MoNi2 (Cmcm) by r²SCAN -> bulk resistivity at room temperature 16.8 μΩ-cm